PBEsol (partly with r2SCAN force constants) + T-matrix and Boltzmann transport gives Br on O's site in wurtzite ZnO in P63mc (charge +1, no free-carrier scattering, 1e20 defects/cm³) (remark: the same calculation in r2SCAN missed its lab check on dopants that give free carriers; the longest shear waves are probably too slow) an average inverse relaxation time for phonon-defect scattering at 0.5 THz (mass term only) of 0.012 ns⁻¹ and an average inverse relaxation time for phonon-defect scattering at 1 THz (mass term only) of 0.19 ns⁻¹. HSE06 (partly with r2SCAN force constants) + T-matrix and Boltzmann transport gives As substituting for O in ZnInGaO₄ in R3m, No. 160 (ordered model, O site with 1 Ga and 3 Zn neighbors, q = -1, defect density 1e20 cm⁻³, without phonon-carrier scattering) (remark: the same calculation in r2SCAN missed its lab check on dopants that give free carriers; the change in the bonds probably reaches beyond the atoms calculated; the real, disordered material conducts heat much less well) an average inverse relaxation time for phonon-defect scattering at 0.5 THz (mass term only) of 0.0040 ns⁻¹, an average inverse relaxation time for phonon-defect scattering at 1 THz (mass term only) of 0.069 ns⁻¹, an average inverse relaxation time for phonon-defect scattering at 1.5 THz (mass term only) of 0.41 ns⁻¹, an average inverse relaxation time for phonon-defect scattering at 2 THz (mass term only) of 1.5 ns⁻¹, an average inverse relaxation time for phonon-defect scattering at 3 THz (mass term only) of 8.6 ns⁻¹ and an average inverse relaxation time for phonon-defect scattering at 4 THz (mass term only) of 24 ns⁻¹. HSE06 (partly with r2SCAN force constants) + T-matrix and Boltzmann transport gives Ru on Si's site in 4H-SiC in P63mc (4H polytype, hexagonal (h) Si site, charge +1, 1 unpaired electron, no free-carrier scattering, 1e20 defects/cm³) (remark: the same calculation in r2SCAN missed its lab check on dopants that give free carriers; leaves out scattering by the defect's spin or reorientation; rough, as its electronic state depends on the k-points; the force constants are rough) an average inverse relaxation time for phonon-defect scattering at 2 THz (mass term only) of 0.59 ns⁻¹, an average inverse relaxation time for phonon-defect scattering at 3 THz (mass term only) of 4.2 ns⁻¹, an average inverse relaxation time for phonon-defect scattering at 4 THz (mass term only) of 24 ns⁻¹, an average inverse relaxation time for phonon-defect scattering at 6 THz (mass term only) of 350 ns⁻¹, an average inverse relaxation time for phonon-defect scattering at 8 THz (mass term only) of 89 ns⁻¹ and an average inverse relaxation time for phonon-defect scattering at 12 THz (mass term only) of 63 ns⁻¹.